Simulation summary

Q: What does HSE give for Cs2AgF5 [P4/mmm]?
A: The volume is 23.4 Å³ per atom.

Q: What does GGA-PBEsol give for LiNbSe3 [R3c]?
A: The volume is 21.5 Å³ per atom.

Task: estimate the PBE0 result for zinc-blende GaSb [F-43m].
Answer: volume 28.8 Å³ per atom

Task: estimate the r²SCAN result for ZrScRh10 [C2/m] (-0.75% [100] uniaxial strain).
Answer: volume 14.6 Å³ per atom

Task: estimate the SG4 result for Ti3InN [Pm-3m] (+3% [001] uniaxial strain).
Answer: volume 14.4 Å³ per atom

Q: What does r2SCAN+rVV10 give for CrNi3S4 [P-43m]?
A: The volume is 17.0 Å³ per atom.

Task: estimate the GGA-PBEsol result for Co2Pt8ZnCd [I4/mmm] (P = 15 GPa).
Answer: volume 13.7 Å³ per atom

Q: What does EAM (force field) give for ZrTa5 [P2/m]?
A: The volume is 18.7 Å³ per atom.